Calculated properties

With r²SCAN, we obtain for an extra F atom in amorphous Ta75Si25 (in one cell, at the most stable site, with nearby atoms Ta 2.18, Ta 2.18, Ta 2.23, Ta 2.25 Å away) (remark: a learned potential made the glass) a F vibrational frequency (frozen host, lowest of three modes) of 309 cm⁻¹, a median of the three fluorine vibration frequencies in the frozen-host approximation of 346 cm⁻¹ and a highest of the three F vibrational frequencies with host atoms fixed of 386 cm⁻¹.